Simulation summary

## Hf2N in P4_2/mnm, +3% uniaxial strain along [001]
rVV10 results
mean density of states in a window of roughly ±0.2 eV centred on EF: 0.448 states/eV per atom

## CaCu2ZrSn2 in R3m, on the lattice of CaAu2ZrSn2
DFT (PBE) results
mean density of states in a window of roughly ±0.2 eV centred on EF: 0.237 states/eV per atom

## TaWAs2Cl2 in P-6m2
r²SCAN+D3(BJ) results
mean density of states in a window of roughly ±0.2 eV centred on EF: 0.538 states/eV per atom

## Fe2PdNi in Pmm2
DFT-LDA results
mean density of states in a window of roughly ±0.2 eV centred on EF: 0.916 states/eV per atom
average vF: 2.836 10⁵ m/s
spin polarisation near the Fermi level: -58.48 %
maximum site-projected spin moment: 2.597 Bohr magnetons

## Co3Ni3Cu2 in Pmm2, +2% biaxial strain in the (100) plane
DFT (PBEsol) results
mean density of states in a window of roughly ±0.2 eV centred on EF: 1.118 states/eV per atom
spin polarisation near the Fermi level: -68.47 %
maximum site-projected spin moment: 1.681 Bohr magnetons
half-trace of the in-plane stress tensor (compression negative): 7.660 GPa

## Y2PdInSi4 in P4/mmm
PBE+SOC results
mean density of states in a window of roughly ±0.2 eV centred on EF: 0.458 states/eV per atom

## LaNi2Ge2 in I4/mmm
LAK results
mean density of states in a window of roughly ±0.2 eV centred on EF: 0.748 states/eV per atom

## Si7C in P-43m, +1.6% biaxial strain in the (111) plane, other dimensions held
optB88-vdW results
mean density of states in a window of roughly ±0.2 eV centred on EF: 0.040 states/eV per atom